VMnCo4Ge2 (space group Amm2) | r2SCAN | theoretical density 8.58 g cm⁻³ | energy relative to the most stable decomposition products 62 meV atom⁻¹ | cohesive energy (E_coh) 4.54 eV atom⁻¹ | N(E_F) 0.30 per eV per atom
Cd2In6Sn2AsP9 (space group C2) | r2SCAN+rVV10 | elastic modulus 83 GPa